Q: What does r2SCAN+SOC give for Ti3In [Pm-3n]?
A: The density of states within about 0.4 eV of the Fermi level is 1.341 states/eV per atom.